When Ca3Mg2Cu2P4 (P-3m1) is calculated with r2SCAN, the mean electron mass is 0.55 m_e.
We ran r2SCAN+rVV10 on Pb$_2$SrO$_2$I$_2$ (No. 12) and found that its mean electron mass is 0.51 m_e.
We ran PBEsol on RbBaSbCl6 (P312) and found that its mean electron mass is 1.25 m_e.
When Cu2AlBSe4 (I-4) is calculated with mBEEF, the mean electron mass is 0.17 m_e.
We ran r2SCAN+rVV10 on ordered Al$_{0.5}$In$_{1.5}$O$_3$ (No. 146) and found that its mean electron mass is 0.24 m_e.
We ran vdW-DF-cx on ordered MgS$_{0.2}$Te$_{0.8}$ (No. 119) and found that its mean electron mass is 0.21 m_e.
We ran TASK on PbZrF6 (Fm-3m) and found that its mean electron mass is 2.69 m_e.
We ran v2-sregTM on AuAl3As2Se2 (P-4m2) and found that its mean electron mass is 0.13 m_e.
When LaGe$_2$NbO$_8$ (No. 82) is calculated with r2SCAN (remark: doubtful), the mean electron mass is 1.95 m_e.
We ran r2SCAN on TiAg$_2$Cl$_6$ (No. 148) (remark: doubtful) and found that its mean electron mass is 2.02 m_e.
When Ga$_7$PSb$_6$ (No. 119) is calculated with HSE06, the mean electron mass is 0.05 m_e.
We ran rev-vdW-DF2 on La$_4$N$_2$Te$_3$ (No. 15) and found that its mean electron mass is 0.91 m_e.
We ran MS-PBEl on InTiLa$_2$O$_6$ (No. 148) and found that its mean electron mass is 1.63 m_e.
When Bi$_2$Ag$_2$O$_2$SSe (No. 99) is calculated with r2SCAN, the mean electron mass is 0.24 m_e.
We ran r2SCAN+rVV10 on Li2SiTeO6 (R3) and found that its mean electron mass is 0.67 m_e.
When In$_3$ScO$_6$ (No. 31) is calculated with vdW-DF2, the mean electron mass is 0.18 m_e.